- 6H-perovskite Ba3CaRu2O9, Te_Ru, 1 of 4 replaced: DFT-HSE06 (remark: not the ground state; doubtful) calculated widest gap in the density of states around E_F 1.276 eV
- orthorhombic KBa2BiO5 (potassium barium bismuth oxide) in Immm: MACE-MPA-0 (machine-learned potential) lowest q = 0 optical phonon frequency ν_opt (minus sign if imaginary) -71.17 1/cm
- cubic intermetallic MgCo in Fd-3m, neutral V_Co (site 1 of 2), 24-atom supercell, Co-rich conditions: rev-vdW-DF2 (remark: doubtful: it includes the strain energy of another functional's geometry) ΔE_f 1.75 eV
- Si, Mo_Si, 1 of 54 replaced: DFT-r2SCAN a-axis length 5.456 Å, average distance from the impurity site to the 4 nearest atoms 2.447 Å, per-atom volume change ΔV/V_0 0.589 %
- CuSO4, sheet: WC maximum site-projected spin moment 0.000 Bohr magnetons
- A15 V3Pd in Pm-3n, Zn_V, doped with 4.17% zinc: DFT-r2SCAN electronic DOS in a window of about ±0.4 eV centered on the Fermi energy 1.140 states/eV per atom
- cubic SrAlO3 (strontium aluminum oxide) in Pm-3m: DFT-PBEsol K_0 162 GPa
- tetragonal intermetallic MnFe2Al in I4/mmm, Ga_Al, 1 of 8 replaced: DFT-PBEsol net spin magnetisation per cell 0.043 Bohr magnetons, maximum site-projected spin moment 2.174 Bohr magnetons
- cubic intermetallic MnCoPtZn in F-43m, Ni_Co, 1 of 8 replaced: DFT-PBEsol electronic DOS in a window of about ±0.4 eV centered on the Fermi energy 0.625 states/eV per atom, spin polarisation near the Fermi level 28.46 %, net spin magnetisation per cell 34.55 Bohr magnetons, maximum site-projected spin moment 3.188 Bohr magnetons
- orthorhombic Pt2Cu5Ge (platinum copper germanide) in Pbam, neutral Cu_Pt, 32-site supercell, all Δμ = 0 relative to the elemental phases: optB88-vdW (remark: doubtful: it includes the strain energy of another functional's geometry) ΔE_f 0.61 eV
- tetragonal Rb2AgBiCl6 (rubidium silver bismuth chloride) in I4/m, O_Cl (4-fold site), 1 of 18 replaced: DFT (LDA) energy of substitution 1.20 eV
- monoclinic Zr3TiO8 (zirconium titanium oxide) in Cm: optB88-vdW (remark: doubtful: it includes the strain energy of another functional's geometry) ΔH_mix relative to TiO2 (C2/m) and ZrO2 (C2/m) 10.35 meV atom⁻¹
- rhombohedral intermetallic Sc4Ag2ZnGa in R-3m, Mg_Sc (next to 4 Ag, 3 Ga and 1 Zn), 1 of 16 replaced: DFT-PBEsol electronic DOS in a window of about ±0.4 eV centered on the Fermi energy 0.868 states/eV per atom
- triclinic intermetallic MnCo4 in P-1: DFT-PBEsol V/N 10.8 Å³/atom
- rhombohedral InGa5P6 (indium gallium phosphide) in R3, neutral In_Ga (site 1 of 3), 24-site supercell, all Δμ = 0 relative to the elemental phases: PET-OMAD-S (machine-learned potential) ΔE_f 0.46 eV
- tetragonal As1 In3 Sb2 in P-4m2, Mg_In (site 3 of 4), 1 of 12 replaced: PET-OMat-S (machine-learned potential) energy of substitution -0.02 eV